DFT results

| Compound | Symmetry | Case | Theory | Remark | Result |
|---|---|---|---|---|---|
| tetragonal LaCu2Zn2 | No. 139 | +1% biaxial strain parallel to (110) | r2SCAN | - | a 4.104 Å; unit-cell edge length c 10.78 Å; calculated density 7.260 g/cc; mean nearest-neighbour distance 2.626 Å; shortest Zn nearest-neighbour distance 2.512 Å; first-shell Zn bond distance (max.) 2.512 Å |
| cubic PbFeO3 | No. 221 | - | optB88-vdW | - | V/N 11.5 Å^3/atom |
| Ti2MoAl5 | Pmm2 | - | PBEsol | - | θ_D^el 545.6 K |
| tetragonal Mg2La3In | No. 123 | - | r2SCAN+rVV10 | - | calculated energy gap 0.00 eV |
| trigonal AlB2P3 | No. 156 | - | r2SCAN | - | lowest optical phonon frequency at Γ (imaginary shown as negative) 123.5 cm-1 |
| cubic Hf3TiRh4As4 | No. 215 | - | PBEsol | doubtful | ε(0) 23.8 |
| tetragonal Li2InGaTe4 | No. 82 | - | r2SCAN+D3(BJ) | doubtful | conduction-band effective mass 0.27 m₀ |
| C2HgN2Se2 | P21/c | - | LDA | - | lowest optical phonon frequency at Γ (imaginary shown as negative) -35.03 cm-1 |
| hexagonal FeGa2Al6 | No. 189 | - | PBEsol | - | V/N 15.4 Å^3/atom |
| rhombohedral Rb2AuBr | No. 166 | - | r2SCAN | - | lowest optical phonon frequency at Γ (imaginary shown as negative) 49.04 cm-1 |
| GaAsO4 | Cmmm | - | BLYP | - | harmonic average of the effective mass of holes over crystal directions 1.374 m₀ |
| orthorhombic BaAuZn2Ga | No. 44 | under an applied pressure of 2 GPa | MACE-MPA-0 (machine-learned potential) | - | lowest optical phonon frequency at Γ (imaginary shown as negative) 27.24 cm-1 |
| Cu4TeSe5 | I4/m | - | SevenNet-l3i5 (machine-learned potential) | - | formation energy per atom -0.01 eV/atom |
| cubic AgPdP | No. 216 | - | rMS-RPBEl | - | V/N 16.6 Å^3/atom |
| tetragonal TiRu3C2N2 | No. 139 | - | PBEsol | - | lowest optical phonon frequency at Γ (imaginary shown as negative) -224.7 cm-1 |
| rhombohedral Y3GaO6 | No. 146 | - | HSE06+BSE | - | RI at 589 nm (incl. excitons) 2.095 |
| Sr2Cu2In | Immm | - | rev-vdW-DF2 | - | DOS within ~0.2 eV of E_F 0.547 states/eV per atom |
| orthorhombic MoCu4Al | No. 65 | - | r2SCAN | - | formation energy per atom 0.04 eV/atom |
| monoclinic SrLi2GeS2Se2 | No. 5 | - | PBEsol | - | ε(0) 10.5 |
| hexagonal SrCo3Ga2 | No. 191 | with the lattice vectors of SrIr3Ga2 | HSE06 | - | magnetic moment 0.83 Bohr magnetons per atom |
| tetragonal TiMoCu | No. 129 | - | HSE06 | doubtful: it includes the strain energy of another functional's geometry | formation energy per atom -0.15 eV/atom |
| tetragonal Mg3GeS4 | No. 121 | - | r2SCAN+rVV10 | - | V/N 23.7 Å^3/atom |
| rhombohedral Y2Pt3Cu | No. 166 | - | MACE-MPA-0 (machine-learned potential) | - | formation energy per atom -0.97 eV/atom |
| tetragonal W3Si4 | No. 139 | - | WC | - | V/N 13.8 Å^3/atom |
| monoclinic BaGaH5 | No. 4 | - | HSE06 | - | calculated lowest direct band-gap energy E_dir 4.468 eV |
| RbNaCdSe2 | I-4m2 | - | PBEsol | - | B_0 22 GPa |
| rhombohedral LaPtNiGa | No. 160 | - | LDA | - | formation energy per atom -0.75 eV/atom |
| rhombohedral Hg2Zn3Se5 | No. 160 | - | GW (G0W0 from r2SCAN) | - | calculated lowest direct band-gap energy E_dir 0.587 eV |
| cubic RhCuAl2 | No. 225 | - | r2SCAN | - | formation energy per atom -0.67 eV/atom |
| monoclinic TiAl2 | No. 11 | with the lattice vectors of NiAl2 | HISS | - | calculated energy gap 0.00 eV |
| rhombohedral In2Ga3P3Bi2 | No. 160 | - | r2SCAN | - | calculated density 5.864 g/cc; mean nearest-neighbour distance 2.513 Å; a 4.205 Å; unit-cell edge length c 52.69 Å; ⟨d⟩ from the P site to its 4 NNs 2.506 Å |
| tetragonal Sr3Sc2O6 | No. 139 | -2.4% biaxial strain parallel to (001) | SevenNet-l3i5 (machine-learned potential) | - | V/N 15.0 Å^3/atom |